Simulation summary

Crystal & Space group & Case & Method & Remark & Result \\
\hline
Ru$_3$MoZr$_2$Si$_3$ & No. 38 & - & r2SCAN & - & electronic DOS in a window of about ±0.2 eV centered on the Fermi energy 0.544 states/eV per atom \\
CoPtFe$_6$ & No. 123 & +1.5% biaxial strain in the (110) plane & PBEsol & - & electronic DOS in a window of about ±0.2 eV centered on the Fermi energy 0.657 states/eV per atom; spin polarization P close to the Fermi level -39.91 %; maximum local spin moment 2.696 Bohr magnetons; direction-averaged in-plane stress σ$_{ip}$ (positive for tension) 3.763 GPa \\
Al$_3$RhRu$_4$Ti$_2$ & No. 99 & -2.25% biaxial strain in the (110) plane & PW91 & - & electronic DOS in a window of about ±0.2 eV centered on the Fermi energy 0.462 states/eV per atom \\
Mo$_3$NbC$_2$N$_2$ & No. 6 & -2.4% biaxial strain in the (010) plane & LDA & - & electronic DOS in a window of about ±0.2 eV centered on the Fermi energy 0.282 states/eV per atom; energy difference ΔE with respect to the unstrained lattice 31.39 meV/atom; direction-averaged in-plane stress σ$_{ip}$ (positive for tension) -20.57 GPa \\
NiPd$_2$PtGe$_4$ & No. 6 & -1.5% uniaxial strain along [100] & PBEsol & - & electronic DOS in a window of about ±0.2 eV centered on the Fermi energy 0.334 states/eV per atom \\
Mo$_2$WTa & No. 10 & -2% biaxial strain in the (001) plane & PBE & - & electronic DOS in a window of about ±0.2 eV centered on the Fermi energy 0.432 states/eV per atom; Fermi velocity averaged over the Fermi surface 7.318 10⁵ m/s; energy difference ΔE with respect to the unstrained lattice 18.41 meV/atom; direction-averaged in-plane stress σ$_{ip}$ (positive for tension) -8.812 GPa \\
Ga$_2$Zn$_3$Pt$_3$ & No. 25 & - & WC & - & electronic DOS in a window of about ±0.2 eV centered on the Fermi energy 0.426 states/eV per atom \\
ZnPtSeTe & No. 123 & -2.4% uniaxial strain along [110] & r2SCAN & - & electronic DOS in a window of about ±0.2 eV centered on the Fermi energy 0.278 states/eV per atom; Fermi velocity averaged over the Fermi surface 11.14 10⁵ m/s; tension-positive uniaxial stress -5.226 GPa \\
1T-platinum ditelluride & - & - & rev-vdW-DF2 & - & electronic DOS in a window of about ±0.2 eV centered on the Fermi energy 0.419 states/eV per atom; Fermi velocity averaged over the Fermi surface 5.254 10⁵ m/s \\
rocksalt scandium(III) nitride & - & - & PBE & - & electronic DOS in a window of about ±0.2 eV centered on the Fermi energy 0.022 states/eV per atom; modulus of rigidity (Hill average) 155.8 GPa; VRH Young's modulus 370.9 GPa; elastic stiffness constant C$_{11}$ 389.3 GPa; elastic stiffness constant C$_{12}$ 105.0 GPa; elastic stiffness constant C$_{44}$ 165.5 GPa \\
V$_2$ZrSSe$_5$ & No. 156 & -3.6% biaxial strain in the (0001) plane, other dimensions held & LDA & - & electronic DOS in a window of about ±0.2 eV centered on the Fermi energy 0.664 states/eV per atom; spin polarization P close to the Fermi level -0.01 %; maximum local spin moment 0.174 Bohr magnetons \\
LiGa$_3$ & No. 221 & -1.6% biaxial strain in the (111) plane & PBE & - & electronic DOS in a window of about ±0.2 eV centered on the Fermi energy 0.369 states/eV per atom; energy difference ΔE with respect to the unstrained lattice 1.682 meV/atom; direction-averaged in-plane stress σ$_{ip}$ (positive for tension) -1.269 GPa \\
VW2N3 & Amm2 & - & PBE & - & electronic DOS in a window of about ±0.2 eV centered on the Fermi energy 0.516 states/eV per atom \\
Nb$_2$TaBaO$_6$ & No. 8 & - & PBE & - & electronic DOS in a window of about ±0.2 eV centered on the Fermi energy 0.373 states/eV per atom \\
rock-salt ZrN & Fm-3m & at 8 GPa & TPSS & - & electronic DOS in a window of about ±0.2 eV centered on the Fermi energy 0.325 states/eV per atom; Fermi velocity averaged over the Fermi surface 10.39 10⁵ m/s \\
Cd2AsBr & R-3m & - & r2SCAN & - & electronic DOS in a window of about ±0.2 eV centered on the Fermi energy 0.187 states/eV per atom; Fermi velocity averaged over the Fermi surface 5.321 10⁵ m/s \\
In$_2$Ca & No. 194 & +0.5% biaxial strain in the (10-10) plane & PBE & - & electronic DOS in a window of about ±0.2 eV centered on the Fermi energy 0.167 states/eV per atom \\
Ni$_6$CoMn & No. 123 & -0.5% uniaxial strain along [001] & PBE & - & electronic DOS in a window of about ±0.2 eV centered on the Fermi energy 1.141 states/eV per atom; spin polarization P close to the Fermi level -64.94 %; maximum local spin moment 3.284 Bohr magnetons; energy difference ΔE with respect to the unstrained lattice 0.104 meV/atom; tension-positive uniaxial stress -0.797 GPa \\
Al$_7$Ni & No. 12 & -2.25% biaxial strain in the (001) plane & r2SCAN & doubtful: the k-mesh, or the interpolation on it, may be too coarse & electronic DOS in a window of about ±0.2 eV centered on the Fermi energy 0.370 states/eV per atom \\
Zr$_2$Hf$_2$N$_3$ & No. 160 & +1.6% biaxial strain in the (0001) plane & PBE & - & electronic DOS in a window of about ±0.2 eV centered on the Fermi energy 0.654 states/eV per atom; energy difference ΔE with respect to the unstrained lattice 8.443 meV/atom; direction-averaged in-plane stress σ$_{ip}$ (positive for tension) 6.022 GPa \\
ordered ZrSi$_{1.5}$Ge$_{0.5}$C$_2$ & No. 160 & - & LDA & - & electronic DOS in a window of about ±0.2 eV centered on the Fermi energy 0.191 states/eV per atom \\
AlMoWTi & No. 216 & - & LDA & - & electronic DOS in a window of about ±0.2 eV centered on the Fermi energy 0.999 states/eV per atom; Fermi velocity averaged over the Fermi surface 2.614 10⁵ m/s \\
Fe3ZnC & Pm-3m & - & PBE+D2 & - & electronic DOS in a window of about ±0.2 eV centered on the Fermi energy 0.692 states/eV per atom; spin polarization P close to the Fermi level -74.15 %; maximum local spin moment 1.344 Bohr magnetons \\
ordered Nb$_{0.5}$Ta$_{0.5}$Al$_3$ & No. 12 & -2% biaxial strain in the (001) plane & r²SCAN+rVV10 & - & electronic DOS in a window of about ±0.2 eV centered on the Fermi energy 0.118 states/eV per atom \\
Pd2InAl3 & Fmm2 & - & PBEsol & - & electronic DOS in a window of about ±0.2 eV centered on the Fermi energy 0.406 states/eV per atom \\
TaWSi4 & Cmmm & - & PBEsol & - & electronic DOS in a window of about ±0.2 eV centered on the Fermi energy 0.235 states/eV per atom \\
Zn$_4$NiMn$_3$ & No. 65 & - & LDA & - & electronic DOS in a window of about ±0.2 eV centered on the Fermi energy 0.752 states/eV per atom; spin polarization P close to the Fermi level -40.71 %; maximum local spin moment 2.708 Bohr magnetons \\
MoW$_4$Nb$_3$ & No. 35 & - & PBE & - & electronic DOS in a window of about ±0.2 eV centered on the Fermi energy 0.627 states/eV per atom \\
TlMgLi$_2$ & No. 225 & - & rev-vdW-DF2 & - & electronic DOS in a window of about ±0.2 eV centered on the Fermi energy 0.319 states/eV per atom; Fermi velocity averaged over the Fermi surface 10.04 10⁵ m/s \\
WP & F-43m & at 10 GPa & r2SCAN & - & electronic DOS in a window of about ±0.2 eV centered on the Fermi energy 1.300 states/eV per atom \\
NbRu & P4/mmm & - & r2SCAN & - & electronic DOS in a window of about ±0.2 eV centered on the Fermi energy 1.067 states/eV per atom; Fermi velocity averaged over the Fermi surface 4.975 10⁵ m/s \\
ordered Ta$_{0.5}$Nb$_{0.5}$Co$_2$ & No. 216 & -2.4% uniaxial strain along [001], other dimensions held & PBE & - & electronic DOS in a window of about ±0.2 eV centered on the Fermi energy 1.505 states/eV per atom; spin polarization P close to the Fermi level -9.33 %; maximum local spin moment 0.202 Bohr magnetons; energy difference ΔE with respect to the unstrained lattice 9.428 meV/atom; tension-positive uniaxial stress -9.679 GPa \\